First-principles data

| compound | space group | system | functional | remark | result |
|---|---|---|---|---|---|
| uncovered (0001) face of ruthenium | - | O atom (in O2Ru; bonded to Ru) of reacted RuO4 (split into O2Ru (on Ru) and 2 × O (on Ru)), coverage 0.99 × 10¹⁴ cm⁻² | r2SCAN+rVV10 | other products may be lower | bond length O-Ru 1.67 Å; height above the adsorbate-free surface's top heavy atom 3.3 Å |
| [Fe(NH3)5(H2O)]3+ in water | - | octahedral, S = 1/2 | ωB97M-V/SMD//B3LYP-D4 with 12 explicit outer waters | - | total intrinsic atomic orbital charge on the outer waters 0.46 e |
| β-Ga2O3 | No. 12 | nitrogen at the oxygen position, three-coordinate oxygen site (two Ga_tet neighbors), defect charge -1, electron–phonon scattering not included, 1 × 10²⁰ defects per cm³, at 300 K in the relaxation time approximation | r2SCAN + T-matrix and Boltzmann transport | this method missed its lab check on dopants that give free carriers; the defect's scattering is probably a little low | phonon frequency (below which 50% of the heat is carried) 2.3 THz; phonon mean free path (below which 50% of the heat is carried) 84 nm |
| CuY2Ge6 | No. 38 | r2SCAN-optimized geometry with lattice parameters b < a < c | hybrid DFT (HSE06) | - | product ρλ of resistivity and mean free path (constant mean free path, along a) 22.1 ×10⁻¹⁶ Ω m²; product ρλ of resistivity and mean free path (constant mean free path, along b) 20.7 ×10⁻¹⁶ Ω m²; product ρλ of resistivity and mean free path (constant mean free path, along c) 38.5 ×10⁻¹⁶ Ω m²; product ρλ of resistivity and mean free path (constant mean free path, from the conductivity's mean over directions) 25.1 ×10⁻¹⁶ Ω m² |
| breakup of the free IrCl(PF3)⁻ ion into separated IrCl and PF3⁻ fragments | - | - | ωB97M-V//ωB97X-D3(BJ) | not checked against measurements | dissociation energy at 0 K 5.94 eV |
| pristine α-Al2O3(0001) | - | surface O atom (bonded to 3 Al, and to Ga of the adsorbate; 0.1 Å above the adsorbate-free surface's top heavy atom; one of 2 alike) beside reacted GaEt3 (split into C4H10Ga (on Al and O) and C2H5 (on Al)), coverage 0.73 × 10¹⁴ cm⁻² | HSE06 ΔSCF on r2SCAN+rVV10 geometries | its lab check passed, but had no case like this; other products may be lower | core-level O 1s binding energy (from the vacuum level of the adsorbate-free surface, calibrated to one measured line) 536.00 eV; core-level O 1s binding-energy shift (relative to the substrate's own line) 0.76 eV |
| amorphous In-Ga-Zn oxide (In:Ga:Zn = 3:1:1) | - | O atom (neighbours In at 2.07 Å (which has 5 O), In at 2.07 Å (5 O), In at 2.08 Å (6 O)), defect-free, quenched sample 2, 1 eV broadening, energy scale calibrated to ZnO's measured peak | LAK with a full core hole on r2SCAN geometries | such values missed their lab check; a learned potential made the glass | onset of the O K-edge absorption (where the cross-section reaches 0.25 Mb) 531.21 eV; centroid of the O K-edge absorption (over 528 to 548 eV) 538.33 eV; peak energy of the O K-edge absorption (1st of 2 peaks) 532.6 eV; peak energy of the O K-edge absorption (2nd of 2 peaks) 539.6 eV |
| gas-phase reaction PH2(tBu) → PH(tBu) + H | - | - | a collision-limit estimate on ωB97M-V//PBE0-D3(BJ) | not checked against measurements | log10 of an upper bound on the high-pressure rate constant in s⁻¹ (200 °C) -21.2; log10 of an upper bound on the high-pressure rate constant in s⁻¹ (300 °C) -14.5; log10 of an upper bound on the high-pressure rate constant in s⁻¹ (400 °C) -9.8 |
| decomposition SiF3* → SiF2* + F* over Si-terminated PtSi(011), indexed with b < a < c | - | - | rev-vdW-DF2 | not checked against measurements | reaction energy (each species adsorbed separately) -0.14 eV |
| amorphous indium gallium zinc oxide with an atomic ratio of In:Ga:Zn = 1:1:2 | - | O atom (bonded to 1 In, 1 Ga and 2 Zn; to 1 In, 1 Ga and 1 Zn without the defect; 3.56 Å from the defect) at interstitial H (charge -1; as a hydroxyl; nearest metals Zn at 2.4 Å, Zn at 2.5 Å, Zn at 2.6 Å, In at 2.8 Å and Zn at 3.1 Å) | DFT (r2SCAN) | not checked against measurements; a learned potential made the glass; it may ionize in a larger cell; metals trap two of the electrons, and in HSE06 such forms are almost never as stable as charge +1; without the cell's charged background, about 0.2 eV higher per unit of positive charge; with the core hole its sign may differ | initial-state O 1s binding-energy shift (relative to its element's mean in the defect-free film) 0.01 eV; initial-state O 1s binding-energy shift (relative to the same atom without the defect) 0.31 eV |
| gas-phase protolysis Ti(N(CH3)2)3Cp + HCl → Ti(N(CH3)2)2CpCl + HN(CH3)2 | - | - | PBE0-D3(BJ)//ωB97X-D3(BJ) | the same calculation in ωB97M-V missed its lab check on transition metals' reaction enthalpies | reaction enthalpy at 298 K -108.1 kJ/mol |
| a-SiO2 with a surface OH coverage of 4.1 per nm² | - | p-toluidine adsorbed, at a gas pressure of 10 Pa, in a 1.45 nm² simulation cell | transition-state theory on ωB97M-V//r2SCAN+rVV10 | not checked against measurements; one patch of a glass that a learned potential made; the slab has a lower form | log10 of the equilibrium fractional coverage by the intact molecule, ignoring reactions (250 °C) -3.8 |
| baddeleyite-type HfO2 | - | phosphorus at the oxygen position, O site, CN = 3 (Hf), d_avg = 2.08 Å, M = 1 μB (q = +2), 0 μB (q = +1), metastable at q = +1 | HISS | it has rearranged away from the named sites; one charge is never the lowest (negative U); such values missed their lab check | relaxation energy (charge +2, from the geometry of charge +1) 1.04 eV; Huang Rhys factor (charge +2, from the geometry of charge +1) 26; effective phonon energy (charge +2, along the +2/+1 configuration coordinate) 34 meV; relaxation energy (charge +1, from the geometry of charge +2) 1.05 eV; Huang Rhys factor (charge +1, from the geometry of charge +2) 26; effective phonon energy (charge +1, along the +2/+1 configuration coordinate) 34 meV |
| Al(EtCp) adsorbed on Al/Ir-terminated IrAl(110) | - | - | r2SCAN+rVV10//rev-vdW-DF2 | the same calculation in rev-vdW-DF2 missed its lab check | adsorption energy (negative if bound) -4.15 eV; formation energy (against Al(s), CH4(g) and H2(g)) 4.90 eV |
| non-crystalline Si3N4 with surface concentrations [NH2] = 4.3 nm⁻² and [NH] = 4.3 nm⁻² | - | etch step (*N)3Si(NH2) + HF(g) + H2O(g) → (*N)2SiF(NH2) + *NH + H2O(g) (HF breaking the Si-N back bond, with H2O as the proton's relay), four-coordinate Si site, Si-N = 1.73/1.73/1.79/1.79 Å in the initial state, 1.79 Å bond dissociates, 1.16 nm² periodic cell | HSE06-D3(BJ)//r2SCAN+rVV10 | one patch of a glass that a learned potential made; one site of one small amorphous model; the surface is metastable, as it has a lower form | calculated gap of the thin slab with its surface states (before the step) 4.34 eV; highest occupied level of the slab (before the step, relative to vacuum) -5.17 eV; lowest unoccupied level of the slab (before the step, relative to vacuum) -0.83 eV |
| wurtzite AlN | No. 186 | lead at the aluminum position, charge state -1, free-carrier scattering neglected, defect concentration 1 × 10²⁰ cm⁻³ | HSE06 (partly with r2SCAN force constants) + T-matrix and Boltzmann transport | the same calculation in r2SCAN missed its lab check on dopants that give free carriers; the defect's scattering is probably a little low | lattice thermal conductivity at 300 K (perpendicular to c) 88.2 W/(m K); lattice thermal conductivity at 300 K (along c) 97.0 W/(m K) |
| Ir | No. 225 | freestanding 1.11-nm-thick (111)-oriented thin film, 5-atomic-layer slab, ordered F adsorption on the top side at a coverage of 7.8 × 10¹⁴ atoms/cm² | DFT (r2SCAN) | not checked against measurements | adsorption energy per F atom (against ½ F2, negative if bound, without zero-point energy) -2.49 eV |
| amorphous indium gallium zinc oxide with an atomic ratio of In:Ga:Zn = 1:3:2 | - | O atom (bonded to 1 In, 1 Ga and 1 Zn; 3.63 Å from the defect) at an O vacancy holding one H (charge +1; as H on metal; the missing O was bonded to 3 Ga and 1 Zn; nearest metals Ga at 1.8 Å, Ga at 2.2 Å, Ga at 2.3 Å, Zn at 2.3 Å and Ga at 2.9 Å) | LAK on r2SCAN geometries | such values missed their lab check; a learned potential made the glass | quadrupole coupling C_Q of ¹⁷O 3.03 MHz |
| monoclinic ZrO2(-111), hydroxylated (4.5 bridging OH per nm²) | - | reaction [C4H8O]H* + MoO2Cl2 → [C4H8O]MoO2Cl* + HCl at a full inhibitor layer of butanal (bound by butanal + H* → C4H9O*; 3.0 per nm²), at a gas pressure of 10 Pa, in a 1.33 nm² simulation cell | transition-state theory on optB88-vdW//r2SCAN+rVV10 | not checked against measurements; with estimated vibrations | Arrhenius activation energy of the reaction from the adsorbed state (400 °C) 0.28 eV; log10 of the rate constant of the reaction from the adsorbed state in s⁻¹ (400 °C) 11.1; log10 of the reverse rate constant in s⁻¹ (400 °C) 8.3; log10 of the reaction probability per collision (400 °C) 0.0 |
| gas-phase dissociation Mo(C4H6)(CO)3⁺ → Mo(CO)3⁺ + 1,3-C4H6 | - | ligand: butadiene | ωB97M-V//ωB97X-D3(BJ) | not checked against measurements; far from the other functionals | dissociation energy at 0 K 2.86 eV |
| Rh | No. 225 | tellurium replacing rhodium at the intrinsic stacking fault on the (111) plane | RPBE on r2SCAN geometries | not checked against measurements | segregation energy (on the site nearest the fault plane, negative if bound) -0.087 eV |
| monoclinic (P21/c) ZrO2 with Y on 6.25% of the cation sites, Sc on 6.25% of the cation sites and compensating vacancies on 3.12% of the O sites | - | stress-free, one quasi-random Zr28Y2Sc2O62 cell | DFT-LDA | not checked against measurements | mean optical permittivity 5.12 |
| the gas-phase ion-pair formation e⁻ + MoO(NH2)2 → Mo(NH2)2⁺ + O⁻ + e⁻ | - | - | r2SCAN-D4//ωB97X-D3(BJ) | not checked against measurements; a ground state's spin is unsure | thermochemical threshold energy at 0 K 11.86 eV |
| antiperovskite Y3TlC | Pm-3m | r2SCAN structure | r2SCAN with spin–orbit coupling | its Fermi surface is small, so slight doping could change this greatly | mean Fermi velocity 2.13 ×10⁵ m/s |
| FeB-type TiSi | No. 62 | - | r2SCAN + Boltzmann transport | this method missed its lab check | phonon-limited resistivity at 295 K (along a) 20.9 μΩ cm; phonon-limited resistivity at 295 K (along b) 20.2 μΩ cm; phonon-limited resistivity at 295 K (along c) 20.3 μΩ cm; phonon-limited resistivity at 295 K (averaged over directions) 20.5 μΩ cm |
| amorphous In-Ga-Zn oxide (In:Ga:Zn = 2:1:1) | - | O atom (bonded to 1 In, 1 Ga and 1 Zn at 1.86 to 2.18 Å), defect-free, quenched sample 1 | LAK on r2SCAN geometries | such values missed their lab check; a learned potential made the glass | quadrupole coupling C_Q of ¹⁷O 4.36 MHz |
| bare W(110) | - | reaction [C4H10O3P]H* + MoO2Cl2 → [C4H10O3P]MoOCl2(OH)* at a full inhibitor layer of butylphosphonic acid (bound by BuPO3H2 → PC4H10O3* + ½ H2; 5.4 per nm²), 1.48 nm² cell, gas at 10 Pa | transition-state theory on optB88-vdW//r2SCAN+rVV10 | not checked against measurements; the adsorbed precursor is ionized, so this holds only at about one per cell; the product can fall back, so it assumes a further step that takes 1 s; with estimated vibrations | log10 of the net rate per site in s⁻¹, ignoring competing reactions (250 °C) -10.1; log10 of the net rate per site in s⁻¹, ignoring competing reactions (400 °C) -11.0; log10 of the net rate per site in s⁻¹, ignoring competing reactions (550 °C) -11.5 |
| amorphous SiOₓ with x = 1.75 (modelled as Si40O70) | - | reaction Si-Si + H2O → Si-OH + H-Si of one molecule with one Si-Si bond, at one 2.29 Å bond picked for a low transition state and as typical, with the attacked Si bonded to 3 O and 1 Si, and the leaving Si to 3 O and 1 Si at angles of 100°, 109° and 120° to the bond | transition-state theory on r2SCAN+rVV10 | not checked against measurements; the glass is a bond-switching model; other bonds change too; may be several orders of magnitude too high; no tunnelling or back reaction | log10 of the rate constant in s⁻¹ (once the molecule is beside the bond, 25 °C) -9.7; log10 of the rate per bond in s⁻¹ (in equilibrium with the gas at 1 bar, 25 °C) -22.6 |
| amorphous In-Zn oxide (In:Zn = 1:1) | - | Zn atom (bonded to 4 O; 2.71 Å from the defect) at interstitial H (charge +1; as a hydroxyl; nearest metals Zn at 2.5 Å, Zn at 2.6 Å, Zn at 2.6 Å, Zn at 2.7 Å and Zn at 2.7 Å) | HSE06 on r2SCAN geometries | such values missed their lab check; a learned potential made the glass; the structure isn't a minimum in HSE06; includes a lasting rearrangement of the glass | quadrupole coupling C_Q of ⁶⁷Zn 21.3 MHz |
| BF3 adsorbed on bare MgO(100) | - | coverage 0.71 per nm², intact | r2SCAN+rVV10 | not checked against measurements | adsorption energy (negative if bound) -2.31 eV |
| Si–O bond-breaking reaction of Si(OH)F2-OSiH3 (SiO2 cluster model) in water with NH2OH as the O-nucleophile | - | with 3 extra explicit water molecules and 1 M etchant, via an associative route | ωB97M-V/SMD//B3LYP-D4 | this method missed its lab check; the change with temperature is unreliable | Gibbs energy barrier at 80 °C (largest rise from the reactants or any minimum reached first, even off the path) 69.8 kJ/mol; log10 of the Eyring rate per bond in s⁻¹ (80 °C, 1 mol/L of etchant) 2.5 |
| scission of surface-bound CCCHCHCC into surface-bound CHCHCC and C2 on Mo(321) | - | - | r2SCAN+rVV10//rev-vdW-DF2 | not checked against measurements | reaction energy (each species adsorbed separately) -0.54 eV |